Calculated properties

| crystal | system | theory | remark | net s spin on the atom (in its PAW sphere) [electrons] | net p spin on the atom (in its PAW sphere) [electrons] | net d spin on the atom (in its PAW sphere) [electrons] |
|---|---|---|---|---|---|---|
| amorphous InGaZnO4 of low density (4.75 g/cm³) | In atom (neighbours O at 2.09, 2.16, 2.18, 2.22, 2.24 and 2.35 Å; nearest metal Zn at 3.05 Å; 4.38 Å from the defect) at an O vacancy (charge +1; the missing O was bonded to 3 In; nearest metals In at 2.0 Å, In at 2.3 Å, In at 2.4 Å, Ga at 3.3 Å and Ga at 3.7 Å) | r2SCAN | a learned potential made the glass; this form is never the stable one in HSE06 | 0.001 | -0.001 | 0.000 |